Calculated properties

When tungsten at the symmetric [1-10] tilt boundary Σ3 (112) of fcc copper (solute coverage 1.6 atoms/nm²) is calculated with DFT (r2SCAN) (remark: this method missed its lab check), the most negative segregation energy among the sites, from the most stable site in bulk Cu (negative = attractive) is -0.21 eV.
When Cl diffusion along the Cu(111)/N-terminated WC-type TaN(0001) coincidence interface (coincidence-site match of 4:3 surface cells, θ = 30°, TaN strain -0.6%, -0.6%) is calculated with DFT (r2SCAN) (remark: this method missed its lab check; an idealized interface), the segregation energy relative to the most stable site in bulk Cu (negative = favourable) is -0.40 eV.
We ran r²SCAN+rVV10 on Ru diffusion along the coincidence interface of Cu(111) with two sheets of graphene (matched at 12:13 surface cells, rotated by 16.1°, graphene strained by -1.5% and -1.5%) (remark: the same calculation in r2SCAN missed its lab check; an idealized interface) and found that its segregation energy relative to the most stable site in bulk Cu (negative = favourable) is 0.15 eV.